{"compound": "AlN (wurtzite), Sc content 27.1% of cation sites", "system": "(0001)-oriented film at 0% biaxial strain, single Al35Sc13N48 special quasirandom structure", "method": "PBEsol", "remark": "not checked against measurements", "basal-plane static dielectric constant at fixed strain": 9.68, "ε∥(0) for E ∥ c at fixed strain": 12.91}
{"compound": "wurtzite ZnO with Cd on 25% of the cation sites", "system": "(0001) film at -2% biaxial strain, one quasi-random Zn36Cd12O48 cell", "method": "r2SCAN+rVV10", "remark": "not checked against measurements", "basal-plane static dielectric constant at fixed strain": 9.53, "ε∥(0) for E ∥ c at fixed strain": 10.18}